Computed values

Q: What does PBEsol give for MgRh3In2 (#123)?
A: The ΔE_f is -0.5 eV/atom.

Task: estimate the HSE06 result for a Ge_{Ga} center (site 1 of 6) in InGa6P3As4 (#160) (substituted fraction x = 1/18).
Answer: calculated gap between the highest occupied and lowest unoccupied levels 0.000 eV

Task: estimate the PBEsol result for a V_{Ca}^{×} center in CaCu4Si3 (#123) (32-atom supercell, elemental reference states).
Answer: formation energy 3.8 eV

Q: What does HSE06 give for Na2AlScSe4 (#10)?
A: The calculated band-gap energy is 1.8 eV.

Task: estimate the LDA result for VCuAl (#129).
Answer: calculated band-gap energy 0.0 eV

Q: What does HSE06 give for the Ag3ZnAl6 (10-10) surface (#164) (7.6 Å thin film)?
A: The vacuum work function is 4.1 eV.

Q: What does LDA give for the (100) surface of MgCd2Hg2S5 (I-4m2) (4.1 Å film)?
A: The calculated band-gap energy is 2.0 eV.

Q: What does r2SCAN+SOC give for a V_{Cu}^{×} center in Ta2CuAl5 (#123) (32-atom supercell)?
A: The near-Fermi-level density of states (DOS, window half-width ≈ 0.4 eV) is 0.510 states/eV per atom.

Q: What does PBEsol+DMFT give for Hf6MnAs2 (P-62m)?
A: The largest paramagnetic-state d-shell local moment at long times is 0.812 Bohr magnetons and the maximum instantaneous local moment of a d shell is 2.114 Bohr magnetons.

Q: What does r2SCAN give for Ni2AuZn (#59)?
A: The a is 4.266 Å, the unit-cell parameter b is 5.400 Å, the c-axis lattice parameter is 4.453 Å, the D_calc is 12.29 g cm⁻³, the average nearest-neighbor distance is 2.520 Å and the minimum interatomic distance is 2.495 Å.

Task: estimate the r2SCAN+SOC result for Cu3AsTe4 (#31) (remark: doubtful: it includes the strain energy of another functional's geometry).
Answer: ΔE_f -0.1 eV/atom

Q: What does EAM (force field) give for Au6Ag5Cu (#71)?
A: The min. optical phonon freq. at Γ (imag. as negative) is 54.90 cm⁻¹.

Q: What does HSE06 give for WSi2O6 (#15)?
A: The calculated band-gap energy is 1.2 eV.

Q: What does r2SCAN give for NbCu2 (#194)?
A: The a is 4.857 Å, the c-axis lattice parameter is 7.958 Å, the D_calc is 8.988 g cm⁻³, the average nearest-neighbor distance is 2.535 Å and the minimum interatomic distance is 2.399 Å.

Task: estimate the PBEsol result for the MgRuO4 (001) surface (#13) (5.0 Å thin film).
Answer: near-Fermi-level density of states (DOS, window half-width ≈ 0.2 eV) 0.621 states/eV per atom

Task: estimate the PBEsol result for the (001) surface of HfFeGe (I4/mmm) (6.6 Å film).
Answer: calculated band-gap energy 0.0 eV